Simulation summary

- Sr3MgO4 (No. 123): PBEsol B_0 96 GPa